optB88-vdW//rev-vdW-DF2 run on the reaction Ru(Me-amd)2(CO)2* → Ru(CH3NC(CH3)NCH2)(Me-amd)(CO)2* + H* on Ru(0001) precovered with 5.0 CH3 per nm², 1.59 nm² cell, Me-amd: N,N'-dimethylacetamidinate (remark: the same calculation in rev-vdW-DF2 missed its lab check on clean surfaces' barriers; the clean surface was searched harder than the layer; it binds differently on the clean surface) finished: ΔETS relative to the clean surface (gas-phase reference for both) = 2.36 eV
r²SCAN+rVV10//rev-vdW-DF2 run on the reaction Si3H8* → SiH3SiH2* + SiH3* on Si-terminated CoSi2(111) precovered with 0.7 iPr-dad per nm², 1.49 nm² cell, iPr-dad: 1,4-diisopropyl-1,4-diazabutadiene (remark: the same calculation in rev-vdW-DF2 missed its lab check on clean surfaces' barriers; the clean surface's cell may differ in width) finished: ΔETS relative to the clean surface (gas-phase reference for both) = -0.09 eV
RPBE//rev-vdW-DF2 run on reaction MoH2Cp2* → MoHCp2* + H* on Mo(321) precovered with 1.8 (Cp) per nm², periodic surface cell of 1.67 square nanometres finished: ΔETS relative to the clean surface (gas-phase reference for both) = 1.84 eV
r²SCAN+rVV10//rev-vdW-DF2 run on reaction H2* → 2 H* on Al-terminated Al3Ta(110) precovered with 3.6 N(CH3)2 per nm², periodic surface cell of 1.4 square nanometres (remark: the same calculation in rev-vdW-DF2 missed its lab check on clean surfaces' barriers; the saddle is mainly another motion than the bond's breaking; it binds differently on the clean surface) finished: ΔETS relative to the clean surface (gas-phase reference for both) = -0.13 eV
RPBE//rev-vdW-DF2 run on the reaction Si2Cl6* → SiCl2SiCl3* + Cl* on Si-terminated tetragonal MoSi2(112) precovered with 4.8 Br per nm², 1.24 nm² cell (remark: the surface itself rearranges; the layer rearranges into a higher form than its reference, and a lower one may exist; the saddle is mainly another motion than the bond's breaking; the clean surface's value is doubtful) finished: ΔETS relative to the clean surface (gas-phase reference for both) = 2.37 eV
optB88-vdW//rev-vdW-DF2 run on the reaction Ir(C2H4)2(Cp)* → Ir(C2H4)(Cp)* + C2H4* on Ir(111) precovered with 7.4 O per nm², 1.61 nm² cell (remark: the same calculation in rev-vdW-DF2 missed its lab check on clean surfaces' barriers; the barrier may be far too high, as the path may not begin at the reactant's lowest pose; DFT didn't follow the whole path; the clean surface's value is doubtful) finished: ΔETS relative to the clean surface (gas-phase reference for both) = -0.43 eV
r²SCAN+rVV10//rev-vdW-DF2 run on SiH2Cl2* → SiHCl2* + H* step on a RhSi(011) surface (MnP type, b < a < c) terminated by Si and precovered with 12.6 Si atoms per nm², periodic surface cell of 1.58 square nanometres (remark: the same calculation in rev-vdW-DF2 missed its lab check on clean surfaces' barriers; the search may have missed a lower arrangement of the layer; it binds differently on the clean surface) finished: ΔETS relative to the clean surface (gas-phase reference for both) = 0.56 eV
optB88-vdW//rev-vdW-DF2 run on reaction Rh(acac)(cod)* → Rh(cyclo[CCH2CH2CHCHCH2CH2CH])(acac)* + H* on Rh(211) precovered with 4.5 Si per nm², 1.78 nm² cell, acac: acetylacetonate, cod: 1,5-cyclooctadiene (remark: the same calculation in rev-vdW-DF2 missed its lab check on clean surfaces' barriers; the clean surface was searched harder than the layer; it binds differently on the clean surface) finished: ΔETS relative to the clean surface (gas-phase reference for both) = 0.70 eV
RPBE//rev-vdW-DF2 run on formation of Al(CH3)2* and Cl* from Al(CH3)2Cl* on the Al/Ni-terminated NiAl(110) slab with CO preadsorbed at a surface density of 8.5 nm⁻², periodic surface cell of 0.94 square nanometres (remark: the saddle has no imaginary mode on a rigid slab; it binds differently on the clean surface) finished: ΔETS relative to the clean surface (gas-phase reference for both) = 1.17 eV
rev-vdW-DF2 run on the reaction IrF6* → IrF5* + F* on Al/Ir-terminated IrAl(110) precovered with 3.9 C2H5 per nm², 1.02 nm² cell (remark: this method missed its lab check on clean surfaces' barriers; the clean surface's value is doubtful) finished: ΔETS relative to the clean surface (gas-phase reference for both) = -0.58 eV
RPBE//rev-vdW-DF2 run on Ti(CH3)Cl3* dissociation to Ti(CH2)Cl3* + H* over Al-precovered, Al-terminated Al3Ti(110) (17.1 adatoms/nm²), periodic surface cell of 1.4 square nanometres (remark: the clean surface was searched harder than the layer; DFT didn't follow the whole path) finished: ΔETS relative to the clean surface (gas-phase reference for both) = 0.62 eV
rev-vdW-DF2 run on SiH3CH3* dissociation into SiH2CH3* and H* on Si-terminated Mo3Si(110) with 11.1 preadsorbed C atoms per nm², periodic surface cell of 1.35 square nanometres (remark: this method missed its lab check on clean surfaces' barriers; the layer has a lower arrangement that the search missed; the surface itself rearranges; counts from the reactant's rearranged layer; may include a further rebuilding of the surface; it binds differently on the clean surface) finished: ΔETS relative to the clean surface (gas-phase reference for both) = 1.21 eV
RPBE//rev-vdW-DF2 run on reaction Al(C2H5)3* → Al(C2H5)2* + C2H5* on Al-terminated γ-TiAl(110) precovered with 17.5 F per nm², periodic surface cell of 1.37 square nanometres (remark: the layer has a lower arrangement that the search missed; the barrier may be too high, as the path starts above the reactants' lowest state; the surface itself rearranges; the search may have missed a lower arrangement of the layer; may include a further rebuilding of the surface; it binds differently on the clean surface) finished: ΔETS relative to the clean surface (gas-phase reference for both) = 0.66 eV
optB88-vdW//rev-vdW-DF2 run on the reaction TaF5* → TaF4* + F* on Si-terminated TaSi2(10-12) precovered with 3.9 N(CH3)2 per nm², 1.53 nm² cell (remark: the same calculation in rev-vdW-DF2 missed its lab check on clean surfaces' barriers; the layer rearranges into a higher form than its reference, and a lower one may exist; it binds differently on the clean surface) finished: ΔETS relative to the clean surface (gas-phase reference for both) = 1.10 eV
rev-vdW-DF2 run on SiH2I2* dissociation into SiHI2* and H* on Si-terminated NiSi2(111) with 15.6 preadsorbed Ni atoms per nm², periodic surface cell of 1.15 square nanometres (remark: this method missed its lab check on clean surfaces' barriers; it binds differently on the clean surface) finished: ΔETS relative to the clean surface (gas-phase reference for both) = -2.71 eV
r²SCAN+rVV10//rev-vdW-DF2 run on the reaction SiHCl3* → SiCl3* + H* on Si-terminated C54-TiSi2(111) precovered with 10.3 Cl per nm², 1.36 nm² cell (remark: the same calculation in rev-vdW-DF2 missed its lab check on clean surfaces' barriers; the layer has a lower arrangement that the search missed; the barrier may be too high, as the path starts above the reactants' lowest state; the surface itself rearranges; counts from the reactant's rearranged layer; the top may be too high, as its layer is in a higher form than the reactant's; may include a further rebuilding of the surface; a lower path, on which other bonds change too, may exist; the clean surface's value is doubtful) finished: ΔETS relative to the clean surface (gas-phase reference for both) = 1.94 eV
RPBE//rev-vdW-DF2 run on formation of SiH3SiHSiH3* and H* from Si3H8* on the Co/Si-terminated CoSi(100) slab with CO preadsorbed at a surface density of 3.4 nm⁻², periodic surface cell of 1.17 square nanometres (remark: the barrier may be too low, as DFT didn't follow the whole path; the clean surface's value is doubtful; the top lies below the separated reactants or products) finished: ΔETS relative to the clean surface (gas-phase reference for both) = 0.79 eV
r²SCAN+rVV10//rev-vdW-DF2 run on the reaction AlH(CH3)2* → Al(CH3)2* + H* on Al-terminated θ-CuAl2(001) precovered with 2.2 Me-amd per nm², 1.83 nm² cell, Me-amd: N,N'-dimethylacetamidinate (remark: the same calculation in rev-vdW-DF2 missed its lab check on clean surfaces' barriers; the layer has a lower arrangement that the search missed; the clean surface's cell may differ in width) finished: ΔETS relative to the clean surface (gas-phase reference for both) = -0.42 eV
RPBE//rev-vdW-DF2 run on the reaction NbCl5* → NbCl4* + Cl* on Si-terminated NbSi2(10-12) precovered with 6.5 CH3 per nm², 1.53 nm² cell (remark: the surface itself rearranges; the layer rearranges into a higher form than its reference, and a lower one may exist; may include a further rebuilding of the surface; getting through the layer probably has a higher barrier; it binds differently on the clean surface) finished: ΔETS relative to the clean surface (gas-phase reference for both) = 3.58 eV
r²SCAN+rVV10//rev-vdW-DF2 run on reaction Si2Cl6* → 2 SiCl3* on Ni/Si-terminated NiSi(111) precovered with 1.9 dmap per nm², 1.54 nm² cell, dmap: 1-dimethylamino-2-propoxide (remark: the same calculation in rev-vdW-DF2 missed its lab check on clean surfaces' barriers; the layer has a lower arrangement that the search missed; only an estimate, as no saddle converged; the clean surface's cell may differ in width; the clean surface's value is doubtful) finished: ΔETS relative to the clean surface (gas-phase reference for both) = 0.97 eV
r²SCAN+rVV10//rev-vdW-DF2 run on elementary step Ni(CH2CHCH2)2(ads) → Ni(CH2CHCH2)(CH2CCH2)(ads) + H(ads) on CH3-precovered (6.7 nm⁻²) δ-Ni2Si(100) with Ni termination, indexed in the b < a < c setting, periodic surface cell of 1.05 square nanometres (remark: the same calculation in rev-vdW-DF2 missed its lab check on clean surfaces' barriers; the layer rearranges into a higher form than its reference, and a lower one may exist; it binds differently on the clean surface) finished: ΔETS relative to the clean surface (gas-phase reference for both) = 2.91 eV
rev-vdW-DF2 run on the reaction SiH2I2* → SiH2I* + I* on Si-terminated tetragonal WSi2(112) precovered with 6.4 Br per nm², 1.24 nm² cell (remark: this method missed its lab check on clean surfaces' barriers; the layer has a lower arrangement that the search missed; the surface itself rearranges; the layer rearranges into a higher form than its reference, and a lower one may exist; it binds differently on the clean surface) finished: ΔETS relative to the clean surface (gas-phase reference for both) = 1.87 eV
RPBE//rev-vdW-DF2 run on reaction Sc(Cp)* → Sc(cyclo[CCHCHCHCH])* + H* on Al/Sc-terminated Al3Sc(111) precovered with 6.9 Sc per nm², periodic surface cell of 1.16 square nanometres finished: ΔETS relative to the clean surface (gas-phase reference for both) = -0.90 eV